{"formula": "InAl3P2As2", "sg": "Amm2", "case": "neutral As vacancy (next to 2 Al and 2 In), 32-atom cell, from the pure elements", "xc": "DFT-HSE06", "remark": "doubtful: it includes the strain energy of another functional's geometry", "E_form [eV]": 3.03}
{"formula": "C3Se2Cl4", "sg": "P21/m", "case": "neutral Cl-on-Se antisite, 36-atom cell, from the pure elements", "xc": "DFT (LDA)", "remark": "doubtful: it includes the strain energy of another functional's geometry", "E_form [eV]": 0.17}
{"formula": "Ti5Nb3C4", "sg": "Cm", "case": "neutral Nb vacancy (site 2 of 2), 24-atom cell, from the pure elements", "xc": "MACE-MPA-0 (machine-learned potential)", "E_form [eV]": 3.79}
{"formula": "Ga2Al3BAs6", "sg": "Cm", "case": "Ga_i× center, pure-element reservoirs, 72-atom supercell", "xc": "PET-OMat-S (machine-learned potential)", "E_form [eV]": 1.18}
{"formula": "KB2SbO6", "sg": "R-3", "case": "neutral Li interstitial, 40-atom cell, from the pure elements", "xc": "BLYP", "remark": "doubtful: it includes the strain energy of another functional's geometry", "E_form [eV]": -1.20}
{"formula": "RbGeSbBr6", "sg": "P312", "case": "F_i× center, pure-element reservoirs, 27-atom supercell", "xc": "DFT (LDA)", "remark": "doubtful: it includes the strain energy of another functional's geometry", "E_form [eV]": -0.43}
{"formula": "nickel gold antimonide Ni3AuSb8", "sg": "R-3", "case": "Sb_Ni× center, pure-element reservoirs, 48-atom supercell", "xc": "DFT-PBEsol", "E_form [eV]": 1.75}
{"formula": "ZrFeCo4 intermetallic", "sg": "F-43m", "case": "V_Fe× center, pure-element reservoirs, 24-atom supercell", "xc": "DFT-r2SCAN", "E_form [eV]": 2.02}
{"formula": "rubidium titanium selenide RbTi5Se8", "sg": "C2/m", "case": "V_Se× center (site 3 of 4), pure-element reservoirs, 28-atom supercell", "xc": "SevenNet-0 (machine-learned potential)", "E_form [eV]": 2.77}
{"formula": "indium gallium aluminum antimonide In3GaAlSb5", "sg": "Imm2", "case": "V_In× center (site 2 of 3), pure-element reservoirs, 30-atom supercell", "xc": "DFT-HSE06", "remark": "doubtful: it includes the strain energy of another functional's geometry", "E_form [eV]": 3.30}
{"formula": "GaAlSeS", "sg": "P-3m1", "case": "neutral Ga-on-Al antisite, 32-atom cell, from the pure elements", "xc": "DFT (LDA)", "E_form [eV]": 0.31}
{"formula": "SrPtTeO6", "sg": "P312", "case": "Sr_i× center, pure-element reservoirs, 27-atom supercell", "xc": "DFT-PBEsol", "E_form [eV]": -1.66}